Simulation summary

Q: What does HSE06 (partly with r²SCAN force constants) + T-matrix and Boltzmann transport give for germanium at the indium position in rhombohedral Ga1 In1 O4 Zn1 (R3m) (orientationally averaged, ordered configuration, +1 charge state, without scattering by free carriers) (remark: the same calculation in r2SCAN missed its lab check on dopants that give free carriers; the defect's scattering is probably a little low; the real, disordered material conducts heat much less well)?
A: The concentration of defects at which the phonon thermal conductivity at room temperature falls by 10% is 1.4e+20 per cm³.

Task: estimate the RPBE at r²SCAN's lattice result for a complex of hydrogen at an interstitial site and hydrogen at an interstitial site in θ-Al2O3 (charge state 0, Cs symmetry).
Answer: H-H bond distance at the defect site 0.742 Å

Q: What does r²SCAN+rVV10//rev-vdW-DF2 give for the elementary step *ZnCl → *Zn + *Cl on Ru(0001) (remark: the same calculation in rev-vdW-DF2 missed its lab check)?
A: The activation energy from the adsorbed reactant is 0.01 eV.

Q: What does PBEsol ΔSCF on r²SCAN geometries give for Al on Si's site next to interstitial O in β-Si3N4 (P63/m) (charge -1, atom: N with 1 O at 1.51 Å, 2 Si at 1.74 Å and 1 Al at 1.95 Å, 1.5 Å from the defect) (remark: such values missed their lab check)?
A: The N 1s BE shift referenced to the same crystallographic site in the pristine host is 1.13 eV and the N 1s binding energy minus its site-averaged value in the defect-free lattice is 1.23 eV.

Q: What does HISS give for interstitial H near the interface of amorphous Al2O3 on amorphous InGa3Zn2O8 (1.9 Å into the amorphous Al2O3 from interface 1, bonded to 1 O at charge +1, bonded to 1 Ga at charge -1) (remark: one site in one model; a metastable level in HSE06; the H stays a proton, with its electrons on the stack's own atoms; its depth differs with its charge; the same calculation in HSE06 missed its lab check)?
A: The defect level (0/-1) above EV of a-InGa3Zn2O8 is 3.65 eV.

Task: estimate the ωB97X-D3(BJ) result for gaseous SiI(OMe)3⁺ (doublet, cation of: iodotrimethoxysilane).
Answer: Hirshfeld partial charge on silicon 0.58 e, Hirshfeld partial charge on iodine 0.45 e, minimum q_Hirshfeld among the OMe ligands -0.01 e, maximum Hirshfeld group charge q(OMe) of an individual methoxo ligand 0.00 e, Hirshfeld spin population on the Si atom 0.01 and Hirshfeld spin population on the I atom 0.92

Q: What does HSE06-D3(BJ)//r²SCAN+rVV10 with a ωB97M-V cluster correction give for the etch step (*O)(*Si)(*SiH)SiF + HF(g) + H2O(g) → (*Si)(*SiH)SiF2···*OH + H2O(g) (HF adding across the Si-O back bond, with H2O as the proton's relay; O inserted in one of its back bonds) on Si(100)-(2×1), with one H on each dimer atom (1.18 nm² cell) (remark: not checked against measurements; a better way to the gas may need less)?
A: The energy required to desorb the volatile reaction product is 0.71 eV.

Q: What does r²SCAN ΔSCF on r²SCAN+rVV10 geometries give for a C atom (bonded to 3 C, and to Ru of the surface) of intact adsorbed Pt(MeCp)Me3 on bare RuAl(110) surface (surface coverage 1.00 nm⁻²) (remark: its lab check passed, but had no case like this; partly dissociated, with a bond stretched by over 18%; at best metastable, as a reacted form is lower)?
A: The C 1s core-level binding energy relative to EF (calibrated against one experimental peak) is 284.18 eV.